{"compound": "epsilon-diindium trisulfide", "system": "Se at the In position, 6.25% Se doping", "measured": "undoped In2S3 (β, I41/amd): band gap 2.0 eV", "method": "HSE06 hybrid DFT", "remark": "doubtful: the moment doesn't fit the electron count, so bands are partly filled on this k-mesh", "computed maximum bandgap in the neighbourhood of the Fermi energy [eV]": 1.690, "computed highest occupied to lowest unoccupied eigenvalue gap [eV]": 0.000, "net magnetic moment of the simulation cell (spin only) [μ_B]": 0.750, "largest atomic spin magnetic moment [μ_B]": 0.244}
{"compound": "alpha′-Ag3In", "space_group": "Pm-3m", "system": "V substituting for Ag, 1 in 24", "method": "PBEsol+DMFT", "maximum long-time d-shell magnetic moment in the paramagnetic phase [μ_B]": 3.264, "largest instantaneous d-shell magnetic moment [μ_B]": 3.481}
{"compound": "tetragonal CoIr₄Ru₄ (100) surface", "space_group": "I4/mmm", "system": "8.0 Å slab", "method": "vdW-DF2", "density of states N(E) averaged over approximately EF ± 0.2 eV [states/eV per atom]": 1.433, "spin polarization near EF [%]": -5.51, "largest atomic spin magnetic moment [μ_B]": 0.625}
{"compound": "rhombohedral ZnAg₂La (10-10) surface", "space_group": "R-3m", "system": "7.9 Å slab", "method": "EV93", "remark": "doubtful: the cells may differ in a second way, such as a distortion that only some of them made, so their differences needn't come from the stated change", "work function φ [eV]": 2.79}
{"compound": "MoCo5Pt6", "space_group": "Immm", "system": "(001) surface, 11.3 Å film", "method": "DFT (PBEsol)", "work function φ [eV]": 5.18}
{"compound": "orthorhombic barium metasilicate (001) surface", "space_group": "P2₁2₁2₁", "system": "6.2 Å slab", "method": "PBEsol+D3", "remark": "doubtful", "computed Eg [eV]": 4.59}
{"compound": "rhombohedral In₄Te₂SeS", "space_group": "R3m", "method": "HSE06+D3(BJ)", "computed maximum bandgap in the neighbourhood of the Fermi energy [eV]": 0.882, "computed highest occupied to lowest unoccupied eigenvalue gap [eV]": 0.882}
{"compound": "KTaO3", "space_group": "C2/m", "system": "neutral Li interstitial, 30-atom cell", "method": "DFT (PBEsol)", "net magnetic moment of the simulation cell (spin only) [μ_B]": 0.997}
{"compound": "rhombohedral NiCa₄S₆", "space_group": "R-3c", "method": "HSE06 hybrid DFT", "computed Eg [eV]": 1.08}
{"compound": "Y2Se3", "space_group": "Fddd", "system": "(001) surface, 12.1 Å film", "method": "HSE06 hybrid DFT", "ionization energy [eV]": 5.79}
{"compound": "monoclinic calcium metastannate", "space_group": "P2₁/c", "system": "N at the O position (next to 1 Sn), 1 out of 24", "method": "r2SCAN-L", "net magnetic moment of the simulation cell (spin only) [μ_B]": 1, "largest atomic spin magnetic moment [μ_B]": 0.579}
{"compound": "monoclinic Ba₂P₇Br", "space_group": "P2₁/m", "system": "neutral vacancy on the P sublattice (site 5 of 5), supercell of 40 atoms", "method": "DFT (PBEsol)", "net magnetic moment of the simulation cell (spin only) [μ_B]": 0.999, "largest atomic spin magnetic moment [μ_B]": 0.134}
{"compound": "monoclinic SnWS₄", "space_group": "Cm", "system": "two-dimensional (2D) nanosheet, 2L", "method": "DFT-LDA", "density of states N(E) averaged over approximately EF ± 0.2 eV [states/eV per atom]": 0.345}
{"compound": "monoclinic GaYI₄", "space_group": "C2/m", "method": "rVV10", "volume [Å³ per atom]": 40.2}
{"compound": "orthorhombic Mo₂WTa₂", "space_group": "Fmm2", "method": "r2SCAN+SOC", "density of states N(E) averaged over approximately EF ± 0.2 eV [states/eV per atom]": 0.563}
{"compound": "Mn7FeB8", "space_group": "Cm", "method": "r2SCAN meta-GGA", "magnetic moment [μ_B/atom]": 1.00}
{"compound": "CsAgZrF6", "space_group": "P312", "system": "neutral F vacancy, 54-atom cell, from the pure elements", "method": "N12", "remark": "doubtful: it includes the strain energy of another functional's geometry", "E_form [eV]": 5.71}
{"compound": "tetragonal CuMgBa", "space_group": "P4/nmm", "method": "r2SCAN-L", "density of states N(E) averaged over approximately EF ± 0.2 eV [states/eV per atom]": 0.779}
{"compound": "hexagonal Ti₄GeC₂P", "space_group": "P-6m2", "system": "neutral vacancy on the Ti sublattice (site 1 of 2), supercell of 32 atoms", "method": "DFT (PBEsol)", "density of states N(E) averaged over approximately EF ± 0.4 eV [states/eV per atom]": 0.449}
{"compound": "SnGeSb4Te8", "space_group": "C2/m", "method": "rev-vdW-DF2", "volume [Å³ per atom]": 31.8}
{"compound": "monoclinic Mo₂P₃As (010) surface", "space_group": "Cm", "system": "9.4 Å slab", "method": "BEEF-vdW", "density of states N(E) averaged over approximately EF ± 0.2 eV [states/eV per atom]": 0.706}
{"compound": "monoclinic Zn₂Cu₂Au₂Pd", "space_group": "C2/m", "system": "Hg at the Zn position, 1 out of 8", "method": "r2SCAN meta-GGA", "a-axis lattice constant [Å]": 8.611, "b-axis length [Å]": 3.762, "lattice parameter c [Å]": 6.392, "average of the 12 shortest interatomic distances from the doping site [Å]": 2.800, "change in cell volume per atom [%]": 1.774}
{"compound": "hexagonal In₃AgRh₂La₃ (10-10) surface", "space_group": "P-62m", "system": "6.5 Å slab", "method": "HSE06 hybrid DFT", "remark": "doubtful: it includes the strain energy of another functional's geometry", "surface energy per unit area [J/m^2]": 1.01}
{"compound": "trigonal Al₃Pd₂Sc₃Si", "space_group": "P31m", "system": "Au at the Pd position, 1 out of 12", "method": "HSE06 hybrid DFT", "density of states N(E) averaged over approximately EF ± 0.4 eV [states/eV per atom]": 0.341}
{"compound": "hexagonal yttrium selenide fluoride (11-20) surface", "space_group": "P6₃/mmc", "system": "7.9 Å slab", "method": "HISS", "computed min. direct gap [eV]": 3.497}
{"compound": "SnSe2", "space_group": "R-3m", "system": "sheet, 1 layer", "measured": "bulk SnSe2 (CdI2 type, P-3m1): smallest direct gap 1.97 eV (single crystal, 77 K, allowed direct transitions, optical absorption edge)", "method": "HSE06+D3", "computed min. direct gap [eV]": 1.923}
{"compound": "orthorhombic DySBr", "space_group": "Pmmn", "system": "two-dimensional (2D) nanosheet, 2L", "method": "HSE06+D3(BJ)", "magnetic moment [μ_B/atom]": 1.67}
{"compound": "tetragonal Sc₅Sb₄Te", "space_group": "I4/m", "method": "r2SCAN meta-GGA", "heat of formation [eV per atom]": -1.19}
{"compound": "cristobalite-like germanium(IV) selenide", "space_group": "I-42d", "system": "Zn at the Ge position, 10% Zn doping", "measured": "undoped GeSe2 (amorphous): optical gap 2.25 eV", "method": "HSE06 hybrid DFT", "computed maximum bandgap in the neighbourhood of the Fermi energy [eV]": 1.746, "computed highest occupied to lowest unoccupied eigenvalue gap [eV]": 0.000}
{"compound": "SnZnS2", "space_group": "Cm", "system": "sheet, 1 layer", "method": "rev-vdW-DF2", "computed Eg [eV]": 1.73}
{"compound": "orthorhombic GaPdMg", "space_group": "Pnma", "method": "r2SCAN meta-GGA", "volume [Å³ per atom]": 16.4}
{"compound": "NbMo6", "space_group": "C2/m", "method": "SCAN", "density of states N(E) averaged over approximately EF ± 0.4 eV [states/eV per atom]": 0.514}